First-principles data

Crystal	Symmetry	System	Theory	Calculated gap between filled and empty levels [eV]
Sc3BPb	R-3m	As substituting for Pb, 1 in 7	vdW-DF3-opt1	0.000